Computed values

## AlI3(ad) → AlI2(ad) + I(ad) on Al/Ir-terminated IrAl(110) precovered with 9.8 × 10¹⁴ F atoms/cm², 1.02 nm² surface supercell
r2SCAN+rVV10//rev-vdW-DF2 results
remark: the same calculation in rev-vdW-DF2 missed its lab check on clean surfaces' barriers; the layer has a lower arrangement that the search missed; the barrier may be too high, as the path starts above the reactants' lowest state; the saddle has no imaginary mode on a rigid slab; the surface itself rearranges; the layer rearranges into a higher form than its reference, and a lower one may exist; the search may have missed a lower arrangement of the layer; may include a further rebuilding of the surface; the clean surface's value is doubtful
TS energy shift, covered minus clean surface, gas-referenced: -0.02 eV

## the reaction SiH4* + Cl* → SiH3* + HCl* on Ru/Si-terminated CsCl-type RuSi(110) precovered with 7.2 Cl per nm², 0.97 nm² cell
rev-vdW-DF2 results
remark: this method missed its lab check on clean surfaces' barriers; the surface itself rearranges; the layer rearranges into a higher form than its reference, and a lower one may exist; it binds differently on the clean surface; the clean surface's value is doubtful
TS energy shift, covered minus clean surface, gas-referenced: 1.09 eV

## the reaction Pt(CH3)2(CO)2* → Pt(CH2)(CH3)(CO)2* + H* on Si-terminated PtSi(011) (axes b < a < c) precovered with 17.7 Pt per nm², 1.58 nm² cell
optB88-vdW//rev-vdW-DF2 results
remark: the same calculation in rev-vdW-DF2 missed its lab check on clean surfaces' barriers; the surface itself rearranges; only an estimate, as no saddle converged; the clean surface's value is doubtful; it binds differently on the clean surface
TS energy shift, covered minus clean surface, gas-referenced: -1.12 eV

## the reaction Rh(hfac)(CO)2* + O* → Rh(hfac)(CO)* + CO2* on Rh(211) precovered with 5.6 O per nm², 1.78 nm² cell, hfac: hexafluoroacetylacetonate
RPBE//rev-vdW-DF2 results
remark: the barrier may be too high, as the path starts above the reactants' lowest state; the clean surface's value is doubtful; the barrier may be too low, as DFT didn't follow the whole path; it binds differently on the clean surface; the clean surface's cell may differ in width
TS energy shift, covered minus clean surface, gas-referenced: 3.08 eV

## reaction Ru(CH2CHCHCH2)(PhEt)* → Ru(CH2CHCHCH)(PhEt)* + H* on Ru(0001) precovered with 1.3 PhEt per nm², 1.59 nm² cell, PhEt: ethylbenzene
RPBE//rev-vdW-DF2 results
TS energy shift, covered minus clean surface, gas-referenced: 1.53 eV

## surface reaction SiHCl3* → SiHCl2* + Cl* over Si-terminated TaSi2(10-12) with a preadsorbed Cl density of 7.9 per nm², 1.53 nm² surface supercell
r2SCAN+rVV10//rev-vdW-DF2 results
remark: the same calculation in rev-vdW-DF2 missed its lab check on clean surfaces' barriers; the layer has a lower arrangement that the search missed; the surface itself rearranges; counts from the reactant's rearranged layer; the top may be too high, as its layer is in a higher form than the reactant's; may include a further rebuilding of the surface; it binds differently on the clean surface
TS energy shift, covered minus clean surface, gas-referenced: 1.81 eV

## reaction MoCp2Cl2* → Mo(cyclo[CCHCHCHCH])CpCl2* + H* on Mo(110) precovered with 11.4 O per nm², 1.75 nm² surface supercell
r2SCAN+rVV10//rev-vdW-DF2 results
remark: the same calculation in rev-vdW-DF2 missed its lab check on clean surfaces' barriers; the layer has a lower arrangement that the search missed; the layer rearranges into a higher form than its reference, and a lower one may exist; it binds differently on the clean surface
TS energy shift, covered minus clean surface, gas-referenced: 1.29 eV

## the reaction HI* → H* + I* on Al/Co-terminated CoAl(110) precovered with 3.3 I per nm², 0.91 nm² cell
optB88-vdW//rev-vdW-DF2 results
remark: the same calculation in rev-vdW-DF2 missed its lab check on clean surfaces' barriers; the saddle is mainly another motion than the bond's breaking; the clean surface's value is doubtful
TS energy shift, covered minus clean surface, gas-referenced: -0.17 eV

## dissociation of adsorbed CH3OH to adsorbed CH2OH and H on Ir(111) with 3.1 preadsorbed acetylacetonate ligands per nm², 1.61 nm² cell, acac: acetylacetonate
r2SCAN+rVV10//rev-vdW-DF2 results
remark: the same calculation in rev-vdW-DF2 missed its lab check on clean surfaces' barriers; the layer has a lower arrangement that the search missed; the search may have missed a lower arrangement of the layer; it binds differently on the clean surface; the clean surface's cell may differ in width
TS energy shift, covered minus clean surface, gas-referenced: 0.81 eV

## reaction NiCp(NO)* → Ni(cyclo[CCHCHCHCH])(NO)* + H* on Si-terminated NiSi2(111) precovered with 15.6 Ni per nm², 1.15 nm² surface supercell
rev-vdW-DF2 results
remark: this method missed its lab check on clean surfaces' barriers; it binds differently on the clean surface
TS energy shift, covered minus clean surface, gas-referenced: -1.60 eV

## the reaction Cu(P(CH3)3)(Cp)* → Cu(Cp)* + P(CH3)3* on Al-terminated θ-CuAl2(001) precovered with 6.0 C2H5 per nm², 1.83 nm² cell
optB88-vdW//rev-vdW-DF2 results
remark: the same calculation in rev-vdW-DF2 missed its lab check on clean surfaces' barriers; the surface itself rearranges; the layer rearranges into a higher form than its reference, and a lower one may exist; the search may have missed a lower arrangement of the layer; getting through the layer probably has a higher barrier; it binds differently on the clean surface
TS energy shift, covered minus clean surface, gas-referenced: 2.55 eV

## reaction Ni(CH2CHCH2)(Cp)* → Ni(CH2CHCH)(Cp)* + H* on Ni-terminated δ-Ni2Si(100) (axes b < a < c) precovered with 4.8 I per nm², 1.05 nm² surface supercell
rev-vdW-DF2 results
remark: this method missed its lab check on clean surfaces' barriers; the barrier may be too high, as the path starts above the reactants' lowest state; the layer rearranges into a higher form than its reference, and a lower one may exist; it binds differently on the clean surface
TS energy shift, covered minus clean surface, gas-referenced: 3.25 eV